Calculated properties

When ordered Mg₀.₅Zn₀.₅O (space group P4/mmm, No. 123) (+1.2% biaxial strain in the (001) plane) is calculated with DFT (PBE), the orientationally averaged effective hole mass (harmonic average) is 0.769 mₑ.
When Co₂Si₂Y (space group I4/mmm, No. 139) is calculated with DFT (PBEsol), the electronic DOS in a window of about ±0.2 eV centered on the Fermi energy is 0.578 states/eV per atom, the G_Hill is 101.0 GPa, the VRH Young's modulus is 249.9 GPa, the C11 is 269.0 GPa, the C12 is 104.0 GPa and the C13 is 107.5 GPa.
We ran r²SCAN+rVV10 on Cd₂LiP₂ (space group I4/mmm, No. 139) and found that its lowest zone-center optical phonon frequency (negative if imaginary) is -139.3 cm⁻¹.
We ran DFT (PBEsol) on rocksalt NSc (+2.25% biaxial strain in the (001) plane, other dimensions held) and found that its lowest zone-center optical phonon frequency (negative if imaginary) is 230.8 cm⁻¹.